Formula & Space group & Method & Remark & Result \\
\hline
ZrMoP & P-62m & r2SCAN & - & r²SCAN adhesion energy per unit area on zinc (0001) 2.05 J/m^2; adhesion-to-cohesion ratio for contact with zinc (0001) at the r²SCAN level 2.639 \\
P42/mnm MoO2(101) on R-3m Al4C3(0001) & - & r2SCAN+rVV10 & - & shortest distance across the interface 1.85 angstrom; interface dipole barrier -0.149 eV \\
single-layer GaTe supported on Pt(110) & - & r2SCAN+rVV10 & - & work per unit area to rigidly separate the interface 1.45 J/m^2; interlayer distance 2.31 angstrom; contact work function 5.29 eV; vacuum level shift on adding the 2D layer -0.890 eV \\
LiNbO3(11-20) [R3c]/GeO2(100) [P4_2/mnm] & - & r2SCAN+rVV10 & - & interface separation energy 2.38 J/m^2; shortest distance across the interface 1.86 angstrom; interface dipole barrier -2.19 eV \\
In0.5Ga0.5P/In0.375Al0.375Ga0.25P on GaAs(001) & - & HSE06 + SOC & - & conduction band offset E_c(In0.375Al0.375Ga0.25P) − E_c(In0.5Ga0.5P) 0.00165 eV; valence band offset E_v(In0.5Ga0.5P) − E_v(In0.375Al0.375Ga0.25P) 0.166 eV; calculated band gap E_g of In0.5Ga0.5P 1.94 eV; calculated band gap E_g of In0.375Al0.375Ga0.25P 2.11 eV \\
RhTe(10-10) [P6_3/mmc]/Al5C3N(0001) [P6_3/mmc] & - & r2SCAN+rVV10 & this method failed a lab check: work of separation & interface separation energy 0.421 J/m^2 \\
Pm-3m HoMg(100) on I-42d CaGeN2(001) & - & r2SCAN+rVV10 & this method failed a lab check: work of separation & interface separation energy 3.45 J/m^2 \\
F-43m SiC(110) on Fm-3m SnTe(110), fit 2 & - & r2SCAN+rVV10 & - & interface separation energy 1.70 J/m^2; shortest distance across the interface 2.45 angstrom; interface dipole barrier 0.522 eV \\
V2GaC(0001) [P6_3/mmc] on top of TiO2(101) [I4_1/amd] & - & r2SCAN+rVV10 with HSE06 band edges & this method failed a lab check: a barrier's change between two metals on one substrate & Schottky barrier to the conduction band 0.135 eV; Schottky barrier to the valence band 3.46 eV \\
ZnS(110) [F-43m]/ThOS(001) [P4/nmm] & - & r2SCAN+rVV10 with HSE06 band edges & - & valence band offset E_v(ZnS) − E_v(ThOS) 0.442 eV; conduction band offset E_c(ZnS) − E_c(ThOS) 2.00 eV \\
Al(111) [Fm-3m]/Ti5Si3(0001) [P6_3/mcm] & - & r2SCAN+rVV10 & - & interface separation energy 2.96 J/m^2; shortest distance across the interface 2.52 angstrom; work function of Al minus that of Ti5Si3 0.869 eV \\
Pm-3m LaCd(111) on P-3m1 CaMg2Bi2(0001) & - & r2SCAN+rVV10 & - & shortest distance across the interface 2.90 angstrom; interface dipole barrier -0.657 eV \\
Ni(001)/Mg-terminated KMgF3(001) & - & r2SCAN+rVV10 & this method failed a lab check: a work of adhesion's change between two substrates & work of interfacial separation per unit area 0.620 J/m^2; work of adhesion (capped at twice the metal surface energy) 0.623 J/m^2; equilibrium contact angle 142 degrees \\
P41212 TeO2(100) on I4/mmm BaO2(110) & - & r2SCAN+rVV10 with HSE06 band edges & - & valence band offset E_v(TeO2) − E_v(BaO2) -1.17 eV; conduction band offset E_c(TeO2) − E_c(BaO2) -0.903 eV \\
MgAs4(103) [P4_12_12]/ZnS(110) [F-43m] & - & r2SCAN+rVV10 & - & interface separation energy 0.659 J/m^2; shortest distance across the interface 2.38 angstrom; interface dipole barrier 0.170 eV \\
Fm-3m Pt(100) on P-3m1 Pr2O2S(01-11) & - & r2SCAN+rVV10 & - & shortest distance across the interface 2.10 angstrom; interface dipole barrier 2.09 eV \\